DFT results

germanium dangling bond with two O back-bonds and one Ge back-bond near the GeO2/Ge(001) interface (model no. 2), 1.1 Å into the amorphous GeO2 from interface 1, total charge 0, reaction: Ge• + HF → Ge-F + H by LC-ωPBE (remark: one path at one site in one model; an end point may not be fully relaxed; not checked against measurements) → energy of the final state relative to the neutral dangling bond alone and HF in the gas 0.78 eV, reaction energy from separated reactants to separated products 0.72 eV